{"formula": "Sr₂ZnAsBi", "sg": "#11", "xc": "GGA-PBEsol", "formation energy from the elements [eV/atom]": -0.8}
{"formula": "ZnScS2", "sg": "R-3m", "xc": "HISS", "min. optical phonon freq. at Γ (imag. as negative) [cm^-1]": 70.46}
{"formula": "ScCuGa2", "sg": "R-3m", "xc": "GGA-PBEsol", "formation energy from the elements [eV/atom]": -0.4}
{"formula": "Pb5Se7", "sg": "C2/m", "xc": "SevenNet-l3i5 (machine-learned potential)", "cell volume per atom [Å^3/atom]": 30}
{"formula": "KIn₂Cu₃P₂", "sg": "#166", "case": "in the KNa₂Cu₃P₂ lattice", "xc": "PET-OMAD-S (machine-learned potential)", "min. optical phonon freq. at Γ (imag. as negative) [cm^-1]": 54.52}
{"formula": "Ca2SSe", "sg": "R-3m", "case": "+1.5% uniaxial strain along [0001]", "xc": "MS-PBEl", "energy difference ΔE with respect to the unstrained lattice [meV per atom]": 1.412, "uniaxial stress (+ tensile, − compressive) [GPa]": 1.184}
{"formula": "Sn₂GeSi", "sg": "#8", "xc": "GGA-PBEsol", "bulk resistivity at room temperature [micro-ohm cm]": 15}
{"formula": "Mg4ZnS5", "sg": "R3m", "xc": "r²SCAN", "min. optical phonon freq. at Γ (imag. as negative) [cm^-1]": 47.39, "average ε∞": 4.068, "direction-averaged n(0)": 2.017, "birefringence Δn (ne − no)": -0.024}